DFT results

Cs₂H₂Te (No. 15) by PET-OMat-S (machine-learned potential) => volume 36.4 Å³ per atom